At the GGA-PBE level, Mn$_{2}$NiZn (P4/mmm) (-1% uniaxial strain along [100]) shows a net spin moment of 1.89 μB/atom.

According to GGA-PBEsol, La2Co2AlAs (P4mm) (+1.5% biaxial strain in the (001) plane, other dimensions held) has a net spin moment of 0.18 μB/atom.

At the GGA-PBE level, Fe4N (Pm-3m) shows a net spin moment of 1.99 μB/atom. Experiment gives Fe4N (Pm-3m) a saturation moment per atom of 1.8 μB.

According to revTPSS, Fe$_{2}$Pb (P6$_{3}$/mmc) has a net spin moment of 1.58 μB/atom.

According to GGA-PBEsol, a free-standing 2D crystal of CrFeBr$_{6}$ (-0.8% biaxial strain in its plane) (remark: not the ground state) has a net spin moment of 1.00 μB/atom.

According to GGA-PBE, LiCrS$_{2}$ (P$\bar{3}$m1) (remark: not the ground state) has a net spin moment of 0.75 μB/atom.

According to GGA-PBEsol, Cu3Au-type PtNi$_{3}$ (at 4 GPa) has a net spin moment of 0.59 μB/atom. As measured, PtNi3 (Cu3Au type (L1_2), ordered, Pm-3m) at ambient pressure has a saturation moment per atom of 0.38 μB (annealed, ordered; extrapolated to 0 K).

At the GGA-PBEsol level, NbMnIrNi (Pmm2) (+1% uniaxial strain along [100], other dimensions held) shows a net spin moment of 0.00 μB/atom.

At the GGA-PBEsol level, Ir3Co5 (Fmm2) (-3.6% biaxial strain in the (100) plane) (remark: doubtful) shows a net spin moment of 0.90 μB/atom.

According to r²SCAN, HgCr$_{4}$O$_{7}$ (C2/c) has a net spin moment of 1.00 μB/atom.

At the LDA level, Sn2SbVO6 (Pmm2) (on the lattice of Sn2SbNbO6) shows a net spin moment of 0.05 μB/atom.

At the PBEsol+U level, MnNiTi₂O₆ (R3, #146) (+1.12% shear, axes [112̄0] and [0001]) shows a net spin moment of 0.30 μB/atom.

At the r²SCAN level, ZrMnSi$_{2}$ (Pmn2$_{1}$) shows a net spin moment of 0.54 μB/atom.

At the r²SCAN level, CsRbMnHgF$_{6}$ (P4/nmm) shows a net spin moment of 0.30 μB/atom.

According to PBE+rVV10L, VNbO$_{4}$ (Cmmm) has a net spin moment of 0.30 μB/atom.

According to LDA, cobalt monoxide (P4$_{2}$/mmc) has a net spin moment of 0.23 μB/atom.

According to GGA-PBE, a free-standing 2D crystal of VCrCl$_{6}$ (-1% uniaxial strain in its plane, at right angles to a shortest lattice vector) has a net spin moment of 0.62 μB/atom.

At the GGA-PBEsol level, Cr$_{4}$MnFeB$_{4}$ (P4/m) shows a net spin moment of 0.31 μB/atom.

At the r²SCAN level, Ba$_{2}$Fe$_{3}$O$_{5}$ (P2/m) shows a net spin moment of 0.00 μB/atom.

According to LDA, Ru$_{3}$Co (Pmm2) (on the lattice of Ru3Ir) has a net spin moment of 0.06 μB/atom.

According to r2SCAN+rVV10, Mn$_{3}$Ni$_{2}$Si (Fd$\bar{3}$m) (+0.5% biaxial strain in the (001) plane) has a net spin moment of 1.94 μB/atom.

According to GGA-PBE, IrRhCo8 (P3m1) (+0.75% biaxial strain in the (0001) plane) has a net spin moment of 1.42 μB/atom.

At the MS2 level, L12 Ni$_{3}$Fe (Pm$\bar{3}$m) shows a net spin moment of 1.33 μB/atom. Experiment gives it a saturation moment per atom of 1.2 μB (Cu3Au type, 0 K, ordered state).

At the GGA-PBEsol level, NbMnC (Pnc2) shows a net spin moment of 0.46 μB/atom.